Simulation summary

crystal & symmetry & case & functional & remark & result \\
\hline
(100)-oriented orthorhombic Al$_2$Ga$_3$P$_4$Sb surface & Imm2, no. 44 & 7.9 Å film & PBEsol & - & surface formation energy 0.78 J/m2 \\
Cd3Zn2Te5 & Cm & - & HSE06 & - & volumetric mass density 5.621 g/cm3; nearest-neighbor distance averaged over all atoms 2.734 angstrom; unit cell dimension a 14.97 angstrom; lattice constant b 4.511 angstrom; lattice parameter c 11.09 angstrom; β angle of the conventional unit cell 119.2 ° \\
(110)-oriented orthorhombic AgLa$_2$Mg$_4$Pt surface & Amm2, no. 38 & 7.8 Å film & HSE06 & doubtful: it includes the strain energy of another functional's geometry & surface formation energy 1.11 J/m2 \\
tetragonal MgPt$_4$Sc$_5$ & P4/mmm, no. 123 & neutral Mg$_{\mathrm{Sc}}$ (site 1 of 3), 40-atom cell, from the pure elements & vdW-DF2 & doubtful: it includes the strain energy of another functional's geometry & ΔE$_f$ 0.31 eV \\
rhombohedral Ca$_3$La$_2$ & R$\bar{3}$m, no. 166 & neutral H$_{\mathrm{i}}$, 35-atom cell, Ca-rich & LDA & doubtful: it includes the strain energy of another functional's geometry & ΔE$_f$ -0.88 eV \\
BaTiO3 & C2221 & H substituting for O (site 5 of 5), 1 in 18 & PBEsol+DMFT & doubtful: the result may have an error that comes from the set-up or the analysis & largest screened d-shell local moment in the paramagnetic phase 0.059 μ_B; maximum instantaneous local moment of a d shell 1.113 μ_B \\
Pd2AsTe & P21/c & (100) surface, 8.1 Å film & vdW-DF-cx & doubtful: it includes the strain energy of another functional's geometry & surface formation energy 0.53 J/m2 \\
(001)-oriented tetragonal MoW$_2$ surface & I4/mmm, no. 139 & 9.4 Å film & r2SCAN & - & surface formation energy 4.36 J/m2 \\
(010)-oriented orthorhombic Ni$_2$Pt surface & Cmcm, no. 63 & 11.0 Å film & MEAM (force field) & - & surface formation energy 2.32 J/m2 \\
monoclinic F$_5$SrTi & C2/c, no. 15 & - & mBEEF & - & maximum atom-resolved spin moment 0.960 μ_B \\
(10$\bar{1}$0)-oriented hexagonal Ge$_2$Mn$_6$P surface & P$\bar{6}$2m, no. 189 & 5.5 Å film & HSEsol & doubtful: it includes the strain energy of another functional's geometry & surface formation energy 1.46 J/m2 \\
Cs$_2$NaAsBr$_6$ & Fm$\bar{3}$m, cubic & V$_{Br}$ (q = 0) center, supercell size: 30 atoms & HSE06 & - & computed HOMO-LUMO energy gap ΔE$_{HL}$ 1.718 eV; net spin magnetization integrated over the cell 1 μ_B; maximum atom-resolved spin moment 0.532 μ_B \\
(100)-oriented monoclinic PdV$_5$ surface & C2/m, no. 12 & 8.9 Å film & r2SCAN+D3(BJ) & - & work function 4.00 eV \\
tetragonal Rh$_3$Ru & I4/mmm, no. 139 & - & HSE06 & - & computed band gap 0.00 eV \\
(11$\bar{2}$0)-oriented rhombohedral FeLa$_2$O$_6$Sn surface & R$\bar{3}$, no. 148 & 8.7 Å film & PBEsol & not the ground state; doubtful: the cell's symmetry or starting geometry may have kept it from a lower structure & work function 4.13 eV \\
pyrite-type platinum pernitride & - & Hf$_{\mathrm{Pt}}$, 1 in 8 & r2SCAN & - & unit cell dimension a 4.874 angstrom; mean distance between the dopant and its 6 nearest neighbours 2.168 angstrom; ΔV/V (per-atom volumes) 2.890 % \\